Q: What does PBE0-D3(BJ)/SMD//B3LYP-D4 give for the aqueous cleavage of the Si-O bond of Si(OSiH3)3-OH (a cluster model of SiO2) by HF with acetic acid (3 further explicit waters, etchant at 1 mol/L, its parts already together, associative path) (remark: this method missed its lab check; the change with temperature is unreliable)?
A: The log10 of the pseudo-first-order Eyring rate constant per bond in s⁻¹ at 80 °C and 1 mol/L preassociated etchant is 2.5.

Task: estimate the LC-ωPBE-D3(BJ)/SMD//B3LYP-D4 result for OH⁻-mediated In–P bond scission in the InP model cluster In(OH)$_2$(H$_2$O)-PH$_2$ in water (1 M etchant, +3 explicit H2O, hydrolytic cleavage) (remark: this method missed its lab check; the change with temperature is unreliable; the metal has fewer neighbors than in many solids, so may react far more easily than its film; the metal may hold too few waters; ωB97M-V's barriers on metals are below measured ones).
Answer: log10(k$_{Eyring}$/s⁻¹) per bond at 80 °C with 1 mol/L etchant -4.2

Task: estimate the PBE0-D3(BJ)/SMD//B3LYP-D4 result for Ge-H oxidation of GeF$_3$-H by H$_2$O$_2$(aq) (multistep oxidation in 1 M etchant with 3 extra explicit solvent waters) (remark: this method missed its lab check; the change with temperature is unreliable; ωB97M-V's barriers for Ge and SiGe are far above those from measured etch rates).
Answer: log10(k$_{Eyring}$/s⁻¹) per bond at 80 °C with 1 mol/L etchant -3.6

Q: What does PBE0-D3(BJ)/SMD//B3LYP-D4 give for the aqueous cleavage of the Si-O bond of SiH2(OSiH3)-OSiH3 (a cluster model of hydrogen silsesquioxane) by acid hydrolysis with H3O⁺ (with 3 extra explicit water molecules and 1 M etchant, via an associative route) (remark: this method missed its lab check; the change with temperature is unreliable; probably too high, as the hydronium must stay beside the bond)?
A: The log10(k$_{Eyring}$/s⁻¹) per bond at 80 °C with 1 mol/L etchant is -0.5 and the log10(k$_{Eyring}$/s⁻¹) per bond at 160 °C with 1 mol/L etchant is 0.2.

Task: estimate the r²SCAN-D4/SMD//B3LYP-D4 result for the aqueous oxidation of the Si-H bond of Si(OSiH3)(SiH3)(OH)-H (a cluster model of silicon with oxygen) by HO2⁻ (multistep oxidation in 1 M etchant with 3 extra explicit solvent waters) (remark: this method missed its lab check; the change with temperature is unreliable).
Answer: log10(k$_{Eyring}$/s⁻¹) per bond at 80 °C with 1 mol/L etchant 7.0

Q: What does ωB97M-V/C-PCM//B3LYP-D4 give for the oxidation of the Ga–P bond in the GaP cluster model Ga(OH)$_2$(H$_2$O)-PH$_2$ by H$_2$O$_2$ in aqueous solution (multistep oxidation in 1 M etchant with 3 extra explicit solvent waters) (remark: this method missed its lab check; the change with temperature is unreliable; probably too high, as this functional overestimates saddles with a long O-O bond; the metal has fewer neighbors than in many solids, so may react far more easily than its film; the metal may hold too few waters; ωB97M-V's barriers on metals are below measured ones)?
A: The log10(k$_{Eyring}$/s⁻¹) per bond at 80 °C with 1 mol/L etchant is -5.2.

Q: What does ωB97M-V/C-PCM//B3LYP-D4 give for acetic acid-induced Si–O scission in Si(OH)$_2$F-OSi(OH)$_3$ (a cluster mimicking SiO$_2$) in aqueous medium (with 3 extra explicit water molecules and 1 M etchant, via an associative route) (remark: this method missed its lab check; the change with temperature is unreliable)?
A: The log10(k$_{Eyring}$/s⁻¹) per bond at 80 °C with 1 mol/L etchant is -0.6.

Task: estimate the LC-ωPBE-D3(BJ)/SMD//B3LYP-D4 result for the rupture of the Si–N linkage upon NH$_2$O⁻ attack on Si(OH)$_3$–NHSiH$_3$ (a molecular model of silicon nitride) in aqueous media (with 3 extra explicit water molecules and 1 M etchant, via an associative route) (remark: this method missed its lab check; the change with temperature is unreliable; ωB97M-V's Si-N barriers are far below those from measured etch rates).
Answer: log10(k$_{Eyring}$/s⁻¹) per bond at 80 °C with 1 mol/L etchant 4.8

Task: estimate the PBE0-D3(BJ)/SMD//B3LYP-D4 result for the reaction of H$_2$SO$_4$ with MoO$_2$(OH)–OMoO$_2$OH (model compound for MoO$_3$) that cleaves the Mo–O linkage in aqueous solution (3 extra explicit H2O, [preassociated etchant] = 1 M, via initial coordination of the entering group to the metal) (remark: this method missed its lab check; the change with temperature is unreliable; rough, as its top isn't a saddle; the metal has fewer neighbors than in many solids, so may react far more easily than its film; the metal may hold too few waters; ωB97M-V's barriers on metals are below measured ones; forms with a further bridge, which can be much lower, were left out).
Answer: log10 of the pseudo-first-order Eyring rate constant per bond in s⁻¹ at 80 °C and 1 mol/L preassociated etchant 6.7 and log10 of the pseudo-first-order Eyring rate constant per bond in s⁻¹ at 160 °C and 1 mol/L preassociated etchant 5.5

Task: estimate the DLPNO-CCSD(T)/CBS//B3LYP-D4 plus ωB97M-V/SMD solvation result for Si-C cleavage by F⁻(aq) in Si(OH)F$_2$-CH$_2$SiH$_3$ (cluster model for SiC or SiCO) (with 3 extra explicit water molecules and 1 M etchant, via an associative route) (remark: this method missed its lab check; the change with temperature is unreliable).
Answer: log10(k$_{Eyring}$/s⁻¹) per bond at 80 °C with 1 mol/L etchant -10.8

Q: What does PBE0-D3(BJ)/SMD//B3LYP-D4 give for the aqueous oxidation of the Si-Si bond of Si(SiH3)(OH)2-SiH3 (a cluster model of silicon) by H2SO5 (3 further explicit waters, etchant at 1 mol/L, its parts already together, one-step oxidation) (remark: this method missed its lab check; the change with temperature is unreliable; B3LYP-D4 and ωB97M-V disagree, so the saddle may be misplaced)?
A: The log10 of the pseudo-first-order Eyring rate constant per bond in s⁻¹ at 80 °C and 1 mol/L preassociated etchant is -3.1 and the log10 of the pseudo-first-order Eyring rate constant per bond in s⁻¹ at 130 °C and 1 mol/L preassociated etchant is -2.3.

Q: What does DLPNO-CCSD(T)/CBS//B3LYP-D4 plus ωB97M-V/SMD solvation give for the Si-C bond-breaking step in wet etching of low-k OSG (modeled by the Si(OH)F$_2$-CH$_3$ cluster) by aqueous F⁻ (with 3 extra explicit water molecules and 1 M etchant, via an associative route) (remark: this method missed its lab check; the change with temperature is unreliable)?
A: The log10(k$_{Eyring}$/s⁻¹) per bond at 80 °C with 1 mol/L etchant is -12.8.